Calculations on a Zn atom (bonded to 4 O at 1.93 to 2.02 Å) in amorphous In-Ga-Zn oxide (In:Ga:Zn = 2:1:2) (defect-free, quenched sample 6) with r2SCAN with semicore states (remark: such values missed their lab check; a learned potential made the glass) yield a ⁶⁷Zn NQCC (C_Q) of 16.6 MHz.
With HSE06, we obtain for oxygen vacancy near the a-La₂O₃/a-SiO₂ interface (5.9 Å into the amorphous SiO2 from interface 1, total charge 0, reaction: Si-Si + HF → Si-F + H-Si) (remark: one path at one site in one model; an end point may not be fully relaxed; not checked against measurements) an initial-state energy, E_IS, with the lone neutral site and HF in the gas phase as the energy zero of -0.13 eV, a saddle-point energy relative to the neutral site and HF at infinite separation of 0.91 eV and a final-state energy relative to the isolated neutral site and gas-phase HF of -1.79 eV.
Calculations on the polar Pca2₁ phase of Hf₀.₅Zr₀.₅O₂ with 3.12 cat.% Al and H on 1.56% of anion sites (fully relaxed at zero stress, one Zr₁₆Hf₁₅AlO₆₃H special quasirandom structure, uniform switching path that exchanges the polar and spacer layers) with r2SCAN+rVV10 yield a mean anion displacement between the two polarization states, relative to the cations of 0.549 Å and an average effective charge carried by an anion during switching of -1.95 e.
Calculations on the etch step (*C)2CH2 + H(g) → (*C)CH3 + *C• (H• breaking the C-C back bond; once the site has reacted with 1 H2) on diamond(111), with one H on each top C atom (0.88 nm² cell) with r2SCAN+rVV10 (remark: its electronic state is in doubt) yield a zero-point contribution to the reaction energy, referenced to the separated reactants and taken to the product of 0.24 eV.
With HSE06 ΔSCF on r2SCAN+rVV10 geometries, we obtain for a Ga atom (bonded to 3 C, and to N of the surface) of intact adsorbed GaMe3 on clean GaN(101̄0) surface (coverage = 1.01/nm2) (remark: its lab check passed, but had no case like this; its calibration, in a metal, may not carry over; at best metastable, as a reacted form is lower) a Ga 2p3/2 BE (vs. E_vac of the adsorbate-free surface, one-point calibration to experiment) of 1120.85 eV.
With HSE06 on r2SCAN geometries, we obtain for an O atom (bonded to 4 In; to 3 In and 1 Ga without the defect; 2.48 Å from the defect) at an O vacancy holding one H (charge +1; as H on metal; the missing O was bonded to 4 In; nearest metals In at 2.2 Å, In at 2.3 Å, In at 2.3 Å, In at 2.4 Å and In at 3.6 Å) in amorphous In-Ga oxide (In:Ga = 3:1) (remark: such values missed their lab check; a learned potential made the glass) a ¹⁷O quadrupolar coupling constant C_Q of 2.89 MHz.
Calculations on a Zn atom (bonded to 4 O; 2.93 Å from the defect) at an O vacancy holding two H (charge 0; as two H on metals; the missing O was bonded to 3 Ga; nearest metals Ga at 1.8 Å, Ga at 2.1 Å, Ga at 2.2 Å, Ga at 3.1 Å and Zn at 3.4 Å) in amorphous Ga-Zn mixed oxide with a molar Ga-to-Zn ratio of 5:1 with r²SCAN (remark: such values missed their lab check; a learned potential made the glass) yield a ⁶⁷Zn NQCC (C_Q) of -17.3 MHz and a η_Q of 0.72.
Calculations on a Zn atom (bonded to 4 O; 2.78 Å from the defect) at interstitial H (charge -1; as a hydroxyl; nearest metals Ga at 2.3 Å, Zn at 2.5 Å, Ga at 2.7 Å, Zn at 2.8 Å and Ga at 2.9 Å) in amorphous Ga-Zn mixed oxide with a molar Ga-to-Zn ratio of 2:1 with r²SCAN (remark: such values missed their lab check; a learned potential made the glass; metals trap two of the electrons) yield a ⁶⁷Zn NQCC (C_Q) of 30.7 MHz and a η_Q of 0.64.
Calculations on an In atom (bonded to 6 O at 2.09 to 2.26 Å) in In-Ga-Zn oxide (amorphous, 4:1:1 metal atomic ratio) (non-defective cell, melt-quench realization 6) with r2SCAN with semicore states (remark: such values missed their lab check, which had only other elements; a learned potential made the glass; the sign means little, as η is near 1) yield a ¹¹⁵In NQCC (C_Q) of -159 MHz.
Calculations on F on O's site next to Li on Ga's site in beta-Ga2O3 (C2/m) (charge 0, spin 1/2, on the Ga site with 4 O at a mean 1.84 Å and the O site with 3 Ga at a mean 1.91 Å, about C1 symmetry, nucleus: F with 1 Li at 1.93 Å and 2 Ga at 2.02 to 2.03 Å, part of the defect, 3.01 Å from the atom with the most spin) with DD-PBE0 on HSE06 geometries yield an isotropic ¹⁹F hyperfine coupling constant of -0.82 MHz, an anisotropic ¹⁹F hyperfine constant b (A∥ = a + 2b) of 4.69 MHz and a ∫(ρ↑ − ρ↓) dV over the atom's Voronoi cell of 0.001 electrons.
With r2SCAN+rVV10, we obtain for Cd-doped rock-salt MgO (1 Cd replacing Mg in 16 formula units) (space group Im-3m, no applied stress, a ≤ b ≤ c in the pseudocubic setting) (remark: not checked against measurements) a cell parameter a of 4.230 Å, a cell length b of 4.230 Å, a length of lattice vector c of 4.230 Å and a formula unit volume V_fu of 18.92 Å3.
With DD-PBE0 on HSE06 geometries, we obtain for a defect pair of In at the Sn position and F at the O position (InSn–FO) in rutile stannic oxide (charge +1, spin 1/2, about Cs symmetry, nucleus: Sn with 6 O at 2.01 to 2.18 Å, 2.18 Å from the atom with the most spin) a ∫(ρ↑ − ρ↓) dV over the atom's Voronoi cell of -0.006 electrons.
Calculations on the reaction Rh(cod)(Cp)* → Rh(cyclo[CCH2CH2CHCHCH2CH2CH])(Cp)* + H* on Rh(211) precovered with 7.9 O per nm² (1.78 nm² cell, cod: 1,5-cyclooctadiene) with rev-vdW-DF2 (remark: this method missed its lab check on clean surfaces' barriers; the surface itself rearranges; the layer rearranges into a higher form than its reference, and a lower one may exist; an adsorbate's ring lies on the surface, and has nearly left its metal; the barrier may be too high, as the path starts above the reactants' lowest state) yield an E_TS − E_IS, with the adsorbed reactant as initial state of 0.93 eV.
Calculations on a short-circuited VN(001)/PbZr₀.₅Ti₀.₅O₃(001)/VN(001) heterostructure with PbZr₀.₅Ti₀.₅O₃ in the tetragonal P4mm phase (17 cation planes thick, ending in (Zr,Ti)O2, ordered alloy, rock-salt VN strained to fit the film, abrupt single-domain model) with PBEsol with a finer k-mesh on r2SCAN+rVV10 geometries (remark: the same calculation in HSE06 missed its lab check; sensitive to spin; carriers spilled into the film in r2SCAN+rVV10, so barriers and fields reflect a pinned band edge, not the interface) yield a Φ_n (P pointing away from the interface) of 0.40 eV, an electron barrier Φ_e at the interface with positive bound polarization charge of -0.20 eV, a p-type Schottky barrier with polarisation pointing away from the interface of 2.00 eV and a hole Schottky barrier height with polarization pointing toward the interface of 2.60 eV.
With LDA, we obtain for NaCl-type AlN with 8.33% Mg and 8.33% Ge substitution on the cation sublattice (unstressed, disorder represented by a single Al₄₀Mg₄Ge₄N₄₈ quasirandom cell) (remark: not checked against measurements) a unit-cell parameter a of 4.042 Å.
Calculations on Re at the As position (ReAs) in alpha-arsenic(III) selenide (4e Wyckoff site, 3 Se neighbours, mean distance 2.43 Å) with r2SCAN+rVV10 with HSE06 band edges (remark: a lower state may be missing; a charge may not be stable) yield a highest stable charge state of 2 e and a lowest stable charge state of -2 e.